Calculated properties

Crystal & Space group & System & Method & Remark & Calculated bandgap energy [eV] \\
\hline
ordered Cu₄Sn₀.₅Ge₀.₅ & P422 & - & DFT-HSE06 & - & 0.0 \\
Co4Ni & Immm & - & HSE12s & - & 0.0 \\
MnPd₅ & C2/m & - & DFT-HSE06 & not the ground state & 0.0 \\
CaLa₂Cu₂O₆ & I4/mmm & (101) surface plane, film thickness 3.7 Å & DFT-HSE06 & - & 0.0 \\
TlFeBr₄ & Pnna & - & DFT-HSE06 & not the ground state & 2.9 \\
Ti₂Nb₃Ru₅ & C2/m & (100) surface plane, film thickness 6.5 Å & HSEsol & - & 0.0 \\
ordered SrSbO₂Br₀.₅Cl₀.₅ & Pm & - & DFT-HSE06 & - & 4.4 \\
Sr₂CaAu & Pnma & - & N12-SX & - & 0.0 \\
GaAl2As3 & P63mc & (10-10) surface, 3.5 Å film & GW (G₀W₀@r2SCAN) & - & 3.9 \\
AuZn4Ga & P4/mmm & (110) surface, 9.7 Å film & DFT-r2SCAN & - & 0.0 \\
SrPtH₄ & Immm & (001) surface plane, film thickness 10.5 Å & DFT-r2SCAN & - & 2.3 \\
TaNb₁₁ & Immm & (001) surface plane, film thickness 4.9 Å & r2SCAN+SOC & - & 0.0 \\
HfTaSi & - & (100)-oriented film, ≈11-Å-thick layer, indices in the ordered crystal's lattice basis & DFT-HSE06 & - & 0.0 \\
In2GaP2Sb & Cm & (010) surface, 6.3 Å film & HSE12s & - & 0.9 \\
strontium selenite & Pnma & (100) surface plane, film thickness 12.5 Å & DFT-PBEsol & - & 3.6 \\
YNbN₂O & Pmc2₁ & - & LAK & - & 2.6 \\